First-principles data

D019 Mg3Y (space group P63/mmc) by HSE06 => electronic density of states near the Fermi level (within about 0.4 eV) 0.617 states/eV per atom
In1 Ru3 Sc4 (space group #123), neutral scandium vacancy (VSc), 32-atom cell by HSE06 => electronic density of states near the Fermi level (within about 0.4 eV) 0.451 states/eV per atom